Task: estimate the DFT (PBEsol) result for Ir54Ta36N10 with an amorphous structure (melt-quenched) (remark: a learned potential made the glass).
Answer: typical N–N nearest-neighbor distance 2.81 angstrom, characteristic distance from N to its nearest Ta neighbour 2.03 angstrom, characteristic distance from N to its nearest Ir neighbour 2.22 angstrom, typical Ta–Ta nearest-neighbor distance 3.04 angstrom, characteristic distance from Ta to its nearest Ir neighbour 2.58 angstrom and typical Ir–Ir nearest-neighbor distance 2.62 angstrom

Task: estimate the DFT (PBEsol) result for Mo60N15O25 with an amorphous structure (melt-quenched) (remark: a learned potential made the glass).
Answer: typical N–N nearest-neighbor distance 2.99 angstrom, characteristic distance from N to its nearest O neighbour 2.71 angstrom, characteristic distance from N to its nearest Mo neighbour 1.99 angstrom, typical O–O nearest-neighbor distance 2.64 angstrom, characteristic distance from O to its nearest Mo neighbour 2.03 angstrom and typical Mo–Mo nearest-neighbor distance 2.58 angstrom

Q: What does DFT (PBEsol) give for amorphous Ti36Si54N10 (melt-quenched) (remark: a learned potential made the glass)?
A: The typical N–N nearest-neighbor distance is 2.79 angstrom, the characteristic distance from N to its nearest Ti neighbour is 1.99 angstrom, the characteristic distance from N to its nearest Si neighbour is 2.38 angstrom, the typical Ti–Ti nearest-neighbor distance is 2.90 angstrom, the characteristic distance from Ti to its nearest Si neighbour is 2.53 angstrom and the typical Si–Si nearest-neighbor distance is 2.43 angstrom.